Calculated properties

| Crystal | Space group | System | Functional | Remark | Result | experimental value |
|---|---|---|---|---|---|---|
| BiMnSbO6 | P-31c | - | r2SCAN+U | - | relative change in cell parameter a (%) for a relative volume change of 1% 0.22; axial strain εc (%) at a volume strain of 1% 0.57 | - |
| Hf-Rh compound HfRh | Pm-3m | - | r2SCAN meta-GGA | - | maximum phonon frequency 170 1/cm; average phonon frequency ⟨ω⟩ 98 1/cm; Debye temperature from the mean phonon frequency 188 K; widest phononic band gap 0 1/cm; ZPE 18.2 meV atom⁻¹; specific heat at constant volume at 298 K 0.174 J/g·K | HfRh (phase not stated): Debye temperature 270 K (calorimetric, annealed 3 h at 1600 °C, low-temperature specific heat) |
| lead sesquioxide (Pb2O3) | Cmcm | free carriers (electrons) | HSE06 + spin-orbit coupling | - | thermopower S with 1e+18 carriers/cm³ at 600 K -485 μV/K; thermopower S with 1e+19 carriers/cm³ at 600 K -290 μV/K; thermopower S with 1e+20 carriers/cm³ at 600 K -120 μV/K | - |
| sodium uranium tungsten oxide (Na2UW2O10) | P-1 | free carriers (electrons) | r2SCAN + spin-orbit coupling | The electrons are so heavy that they may hop rather than move in bands, which the calculation assumes | thermopower S with 1e+18 carriers/cm³ at 900 K -775 μV/K; thermopower S with 1e+19 carriers/cm³ at 900 K -577 μV/K; thermopower S with 1e+20 carriers/cm³ at 900 K -378 μV/K; thermopower S with 1e+21 carriers/cm³ at 900 K -172 μV/K | - |